Formula; Symmetry; System; Method; Lowest zone-center optical phonon frequency (negative if imaginary) [1/cm]
tetragonal intermetallic Cu2ZrPd; P4/mmm; -; EAM (force field); 44.04
CoF2; P42/mnm; +0.8% biaxial strain in the (001) plane; PBEsol; 80.73
tetragonal Ti2Y2O3S3; P-4m2; -; MACE-MPA-0 (machine-learned potential); -101.2
monoclinic intermetallic Nb3Ag; P2/m; -; PET-OMAD-S (machine-learned potential); 70.14
trigonal GaIn2AsSb2; P3m1; P = 3 GPa; RPBE; 31.76
ZnIn2S4 (zinc indium sulfide); -; two-dimensional crystal; PET-MAD-S 1.6 (machine-learned potential); 16.91
orthorhombic SrCaTa2O6 (strontium calcium tantalum oxide); Imm2; -; SevenNet-l3i5 (machine-learned potential); 39.24
tetragonal TiRuNiSi2 (titanium ruthenium nickel silicide); I-4m2; -; PET-OMat-S (machine-learned potential); 119.2